* trigonal BaCl2 [No. 164]: r2SCAN+D3(BJ) ΔE relative to P-62m 165.5 meV atom⁻¹
* RbO [P63/mmc]: LDA ΔE relative to P-62m 36.71 meV atom⁻¹
* hexagonal NaS [No. 194]: revPBE (remark: doubtful: it includes the strain energy of another functional's geometry) ΔE relative to P-62m 573.0 meV atom⁻¹
* BaI2 [P-3m1]: PBE+D3(BJ) ΔE relative to P-62m 92.50 meV atom⁻¹
* hexagonal TaN [No. 186]: MACE-MPA-0 (machine-learned potential) (remark: doubtful: it relaxed to a cell whose proportions differ from the given one's by over 8%) ΔE relative to P-62m 202.2 meV atom⁻¹